Calculated properties

Crystal  Case  Method  Remark  Result
free-standing (101) slab of tetragonal (P42/nmc) Hf0.5Zr0.5O2 with 6 cation layers  Miller indices referred to a 3.6 × 3.6 × 5.2 Å cell, alternating Hf and Zr planes, 1×2 supercell, clean surfaces  r²SCAN+rVV10  not checked against measurements; it may have no barrier to the lower form; only metastable  surface energy γ (mean of both faces) 1.49 J/m^2; ΔE_tot w.r.t. the bulk P21/c phase 443.9 meV per cation; ΔE above the lowest-energy configuration found for the same film 3 meV per cation; magnitude of the vacuum potential step across the slab 0.04 eV
H2O2 on Co(0001)  -  RPBE//rev-vdW-DF2  the same calculation in rev-vdW-DF2 missed its lab check; some starts fell apart, so it may be short-lived  binding energy to the surface (negative if bound) -0.05 eV; formation energy relative to H2O(g) and H2(g) 3.44 eV
amorphous InGaZnO4 of low density (5.53 g/cm³)  In atom (neighbours O at 2.08, 2.09, 2.17, 2.18 and 2.23 Å; nearest metal Ga at 2.96 Å; 4.73 Å from the defect) at an O vacancy with one H 3.2 Å away (charge 0; as H on metal; the missing O was bonded to 3 In and 1 Ga; the metals nearest to the vacant site are In at 1.9 Å, Zn at 2.1 Å, In at 2.3 Å, Ga at 3.0 Å and Ga at 3.5 Å)  LAK on r²SCAN geometries  a learned potential made the glass; this form is never the stable one in HSE06  Ns↑ − Ns↓ in the atom's PAW sphere 0.004 electrons; p spin population ρp inside the atom's PAW sphere 0.001 electrons; d-projected spin population within the atomic PAW sphere 0.000 electrons
an O vacancy with added 2 F near the interface of amorphous La2O3 on amorphous HfO2  0.5 Å into the amorphous HfO2 from interface 1  DFT-HSE06  one site in one model; a metastable level; the glass itself may hold the carrier; includes a wider rearrangement of the stack; its depth differs with its charge; this method missed its lab check  +1/0 trap level above the valence band edge of amorphous La2O3 0.37 eV